Computed values

Within LAK, Bi3O4Br [P4/mmm] is found to have a strong optical absorption onset E$_{onset}$ at 10 μm⁻¹ of 3.558 eV, a power reflection coefficient at 589 nm of 18.82 %, a real part of the complex refractive index at 589 nm of 2.533, an optical constant k at λ = 589 nm of 0.000, a real part of the complex refractive index at 193 nm of 2.459 and an optical constant k at λ = 193 nm of 1.710.
Mg$_4$SnZnO$_6$ [P-3m1, #164] was studied in r2SCAN, where its strong optical absorption onset E$_{onset}$ at 10 μm⁻¹ equals 1.021 eV, its power reflection coefficient at 589 nm equals 9.307 %, its real part of the complex refractive index at 589 nm equals 1.706, its optical constant k at λ = 589 nm equals 0.449, its real part of the complex refractive index at 193 nm equals 2.062 and its optical constant k at λ = 193 nm equals 0.591.
Within DD-RSH-CAM, sodium peroxide [P4$_2$/mnm, #136] is found to have a strong optical absorption onset E$_{onset}$ at 10 μm⁻¹ of 7.538 eV, a power reflection coefficient at 589 nm of 2.552 %, a real part of the complex refractive index at 589 nm of 1.380, an optical constant k at λ = 589 nm of 0.000, a real part of the complex refractive index at 193 nm of 1.481 and an optical constant k at λ = 193 nm of 0.000.
Within rMGGAC, LiMg$_2$NS [P4/mmm, #123] is found to have a strong optical absorption onset E$_{onset}$ at 10 μm⁻¹ of 4.104 eV, a power reflection coefficient at 589 nm of 15.82 %, a real part of the complex refractive index at 589 nm of 2.321, an optical constant k at λ = 589 nm of 0.000, a real part of the complex refractive index at 193 nm of 2.819 and an optical constant k at λ = 193 nm of 1.523.